Computed values

Sc2AsSb [P4/mmm], (110) surface, 8.4 Å film by HISS+SOC (remark: doubtful) => calculated electronic band gap 0.32 eV
L12 Rh3Ta, (111) surface plane, 8.9 Å thick film by DFT (PBEsol) => calculated electronic band gap 0.00 eV
Ga2SeTe [P3m1], 2D slab, N = 2 layers by PBEsol+D3(BJ) (remark: doubtful) => EA 3.84 eV
KCuH2 [C2/m], neutral H vacancy (site 1 of 2), 32-atom cell, from the pure elements by r2SCAN+D3(BJ)-ATM => formation energy E_f 1.44 eV